First-principles data

Q: What does hybrid DFT (HSE06) give for a Ga self-interstitial paired with Ga-site Mg (Ga_i–Mg_Ga) in monoclinic gallium oxide?
A: The defect magnetic moment μ in the q = +2 state is 0 μB and the defect magnetic moment μ in the q = 0 state is 0 μB.